compound; symmetry; case; theory; remark; result; experiment
BeGeCTe; No. 24; neutral beryllium vacancy defect, +3% biaxial strain in the (010) plane of the ordered structure, 32-atom supercell; DFT (LDA); doubtful: the average over energy may be far from the value at the Fermi level itself, and can even change the other way; electronic density of states near the Fermi level (within about 0.4 eV) 0.241 states/eV per atom; -
ferroelectric LiTaO3; R3c; -; HSE06@PBE; -; calculated minimum direct band gap 5.677 eV; smallest direct gap 4.9 eV (298 K)
ordered Sn0.25Ge0.75; No. 160; -; r2SCAN+rVV10; -; electronic density of states near the Fermi level (within about 0.2 eV) 0.036 states/eV per atom; -
Cd2AsCl(11-20) surface; No. 156; 8.9 Å thick film; PET-MAD-S 1.6 (machine-learned potential); -; surface energy 0.2 J/m^2; -
zinc-blende gallium phosphide; -; -; PET-MAD-S 1.6+D3(BJ) (machine-learned potential); -; "aggregate compressional wave velocity VP 5.941 km/s; polycrystalline transverse sound velocity 3.466 km/s; Debye characteristic temperature from elastic data 422.2 K"; longitudinal speed of sound 6.3 km/s, transverse speed of sound 3.75 km/s, Debye temperature 446 K (sphalerite)
ordered SbSn0.75Ge1.25; No. 3; -; DFT-PBEsol; -; formation energy per atom 0.1 eV/atom; -
rutile manganese(II) fluoride; -; -; HSE03; "not the ground state; doubtful: the run may have ended in a false, metastable or unconverged electronic or spin state"; calculated VBM–CBM gap 3.3 eV; band gap 9.0 eV (rutile)
In2AlP3(11-20) surface; No. 156; 8.1 Å thick film; DFT-PBE; -; electron affinity 4.0 eV; -
Al3GaO6; Cm; -; DFT-PBE; doubtful: it includes the strain energy of another functional's geometry; alloy formation enthalpy from the C2/m parent compounds Ga2O3 and Al2O3 2.056 meV per atom; -
ferroelectric orthorhombic hafnium oxide(010) surface; -; 10.0 Å thick film; HSE06@PBE; -; E_vac − E_VBM 8.2 eV; -
ordered Si0.5Ge0.5; No. 187; silicon-site indium (next to 4 Ge), x_In = 25%; DFT-HSE06; -; calculated gap between the highest occupied and lowest unoccupied levels 0.000 eV; -
ScZn12; No. 12; neutral interstitial hydrogen atom, 26-atom host supercell, Zn-rich regime; rev-vdW-DF2; doubtful: it includes the strain energy of another functional's geometry; formation energy 0.8 eV; -
ZrReSi(10-10) surface; No. 189; 12.0 Å thick film; DFT-r2SCAN; -; electronic density of states near the Fermi level (within about 0.2 eV) 0.472 states/eV per atom; -
InGa4P2As3; No. 160; indium-site germanium, substitution level 1/4; DFT-PBE; -; substitution energy 0.6 eV; -
wurtzite zinc oxide(10-10) surface; No. 186; 8.4 Å thick film; rigid-ion Morse (force field); -; surface energy 1.2 J/m^2; -
W3MoN4; Cm; B substituting for N (next to 6 W), 1 in 12; DFT-PBEsol; -; electronic density of states near the Fermi level (within about 0.4 eV) 0.485 states/eV per atom; -